First-principles data

* Y4O2IBr3 (Cm): vdW-DF-cx theoretical E_gap 0.00 eV
* Pd3Se4 (C2/m), (001) surface, 11.1 Å film: rMS-RPBEl theoretical E_gap 0.00 eV
* SrIr2Ge2 (strontium iridium germanide) (No. 139), (100) face, film 4.2 angstroms in thickness: HSE theoretical E_gap 0.00 eV
* MgSc2B6 (P6/mmm): TM theoretical E_gap 0.00 eV